* orthorhombic FeCrB₂ (Amm2, No. 38): DFT-r2SCAN shortest B–B distance 1.80 Å, nearest-neighbour Cr–B distance 2.15 Å, nearest-neighbour Fe–B distance 2.15 Å
* LuPt2Si2 (I4/mmm): DFT-r2SCAN shortest Si–Si distance 2.29 Å, nearest-neighbour Pt–Si distance 2.44 Å, nearest-neighbour Lu–Si distance 3.14 Å